Q: What does DFT (PBEsol) give for Ga4C2SSe (I-4)?
A: The static k value is 14.

Task: estimate the r2SCAN meta-GGA result for aluminum telluride (Al₂Te₅) (I4/m).
Answer: static k value 19

Task: estimate the r2SCAN meta-GGA result for strontium zinc oxide (SrZnO₂) (R3̄m) ((101̄0) in-plane biaxial strain of +2%, no out-of-plane cell relaxation).
Answer: static k value 7

Q: What does DFT (PBEsol) give for yttrium niobium oxide (YNbO₄) (P2/c)?
A: The static k value is 17.